Computed values

AuMgS<sub>4</sub>ScSi in #12 by the learned potential PET-MAD, at its own relaxed structure and not DFT's => volume after relaxation with a machine learning potential 24.54 Å^3/atom, MLIP formation energy (MLIP-relaxed structures) -1.176 eV atom⁻¹, MLIP energy above competing phases (MLIP-relaxed structures) 164 meV atom⁻¹
AuGeN in #11 by the learned potential PET-MAD, at its own relaxed structure and not DFT's => volume after relaxation with a machine learning potential 14.85 Å^3/atom, MLIP formation energy (MLIP-relaxed structures) -0.023 eV atom⁻¹, MLIP energy above competing phases (MLIP-relaxed structures) 69 meV atom⁻¹
P<sub>2</sub>Pt<sub>3</sub> in #8 by the learned potential PET-MAD, at its own relaxed structure and not DFT's => volume after relaxation with a machine learning potential 17.49 Å^3/atom, MLIP formation energy (MLIP-relaxed structures) -0.398 eV atom⁻¹, MLIP energy above competing phases (MLIP-relaxed structures) 143 meV atom⁻¹
BIrY in #19 by the learned potential PET-MAD, at its own relaxed structure and not DFT's => volume after relaxation with a machine learning potential 16.23 Å^3/atom, MLIP formation energy (MLIP-relaxed structures) -0.861 eV atom⁻¹, MLIP energy above competing phases (MLIP-relaxed structures) -38 meV atom⁻¹